Calculated properties

| Compound | Symmetry | Case | Method | Result |
|---|---|---|---|---|
| Pb2SnCdTe4 | R3m | R3m order with 30% unlike pairs | PBEsol | E_f -0.32 eV per atom |
| Nb4Au | Fmmm | - | BEEF-vdW | electronic DOS in a window of about ±0.2 eV centered on the Fermi energy 0.924 states/eV per atom |
| monoclinic Al5Ni3Pt2 | #12 | +3% (001) biaxial strain | r2SCAN+SOC | computed bandgap 0.00 eV |
| MgZnPbVO6 | R3 | - | r2SCAN | V/N 11.4 Å3/atom |